MACE-MPA-0 (machine-learned potential) predicts that Vac_Al⁰ (site 1 of 3) in Co4PtAl5 (space group P4/mmm) (40-atom supercell, elemental reference states) has an E_f of 3.19 eV.

hybrid DFT (HSE06) gives Vac_Pd⁰ (site 4 of 5) in ScPd14Zn (space group P4/mmm) (32-atom supercell, elemental reference states) (remark: doubtful: it includes the strain energy of another functional's geometry) an E_f of 1.17 eV.

DFT (r2SCAN) gives Vac_B⁰ in hexagonal RhB (32-atom cell, B-rich growth conditions) an E_f of 0.63 eV.

DFT (LDA) gives a neutral Sb vacancy (site 1 of 4) in In5Al2Sb7 (space group Imm2) (28-atom cell, from the pure elements) (remark: doubtful: it includes the strain energy of another functional's geometry) an E_f of 2.82 eV.